First-principles data

| formula | case | theory | remark | relative energy with respect to the wurtzite film [meV per formula unit] |
|---|---|---|---|---|
| AlN in the flat-layer P6_3/mmc-type hexagonal structure (planarity imposed), with Mg on 8.33% and Zr on 8.33% of cation sites | in-plane cell vectors of the wurtzite phase's (0001) plane scaled by -3% biaxial strain, one special quasi-random Al40Mg4Zr4N48 cell | r²SCAN+rVV10 | not checked against measurements | 556.8 |